Calculated properties

Calculations on an N vacancy in the near-interface region of Si3N4 on polar-face Al0.25Ga0.75N (5.5 Å on the a-Si3N4 side of interface 1, Al0.25Ga0.75N(0001) metal face, site bonded to 3 Si atoms) with HISS (remark: one site in one model; the defect moves or rebonds away from this site; the same calculation in HSE06 missed its lab check) yield a (+1/-1) charge transition level above the VBM of Al0.25Ga0.75N of 3.00 eV.

Calculations on gallium on the aluminum site near the Al2O3/Al0.25Ga0.75N(0001) interface (amorphous Al2O3 on Al0.25Ga0.75N(0001) (Ga face), interface no. 1, 4.8 Å from the interface into the Al2O3, site with 4 O nearest neighbours) with r²SCAN (remark: one site in one model; one charge is only metastable; the glass itself may hold the carrier; the same calculation in HSE06 missed its lab check) yield a (0/-1) charge transition level above the VBM of Al0.25Ga0.75N of 3.51 eV, a (0/-2) charge transition level above the VBM of Al0.25Ga0.75N of 3.21 eV and a (-1/-2) charge transition level above the VBM of Al0.25Ga0.75N of 2.90 eV.

With HSE, we obtain for an O vacancy in the near-interface region of SiO2 on polar-face Al0.25Ga0.75N (amorphous SiO2 on Al0.25Ga0.75N(000-1) (N face), interface no. 2, 5.8 Å from the interface into the SiO2, site with 2 Si nearest neighbours) (remark: one site in one model; a nearby site is lower; a lower state of another sort isn't counted; not converged with the cell's size; this method missed its lab check) a (+2/0) charge transition level above the VBM of Al0.25Ga0.75N of 1.27 eV, an EC − Et (+2/0, Al0.25Ga0.75N) of 2.45 eV, a (+2/0) charge transition level above the a-SiO2 VBM of 2.10 eV and a separation between the amorphous SiO2 conduction-band edge and the +2/0 trap level, EC − Et of 5.37 eV.